First-principles data

- NbWS₂Se₂ in P-6m2, neutral interstitial Li, 24-atom simulation cell: PBE+D3(BJ) largest displacement magnitude among host-lattice atoms 0.988 Å